First-principles data

With r²SCAN, we obtain for C on the As site in cubic boron arsenide (space group F4̄3m, No. 216) (net charge -1 e) an isotropic on-site force constant of C of 19.0 eV/Å².